Calculated properties

Formula & Space group & Case & Method & Remark & ΔH$_f$ [eV per atom] \\
\hline
TaNbIrAl3 & P63mc & - & PET-OMat-S (machine-learned potential) & - & -0.6 \\
AgBi2O3F & P21/m & - & DFT (r2SCAN) & - & -1.3 \\
monoclinic gallium antimonate & C2/m & - & optB88-vdW & - & -1.5 \\
tetragonal Nb$_4$Fe$_2$NiPtSn$_4$ & I$\bar{4}$ & - & DFT (PBEsol) & - & -0.4 \\
Ga2Ge2O7 & C2/c & - & SevenNet-l3i5 (machine-learned potential) & - & -1.7 \\
rhombohedral Cu$_6$Al & R$\bar{3}$m & - & WC & doubtful: it includes the strain energy of another functional's geometry & 0.0 \\
orthorhombic Mg$_2$YPd & Cmcm & - & DFT (r2SCAN) & - & -0.5 \\
monoclinic PtSnNb$_2$S$_8$ & Pm & - & optB88-vdW & doubtful: it includes the strain energy of another functional's geometry & -0.8 \\
monoclinic Hf$_3$PtSe$_8$ & C2/m & 2D sheet, 1 monolayer & r2SCAN+D3(BJ) & - & -1.1 \\
monoclinic Y$_6$Zn$_3$Si$_2$Ge & C2/m & - & DFT (LDA) & doubtful: it includes the strain energy of another functional's geometry & -0.5 \\
tetragonal Ag$_4$In & I4/m & - & LDA+SOC & doubtful: it includes the strain energy of another functional's geometry & 0.0 \\
TaPtSe5 & Cmcm & - & PET-OMat-S (machine-learned potential) & doubtful: it includes the strain energy of another functional's geometry & -0.5 \\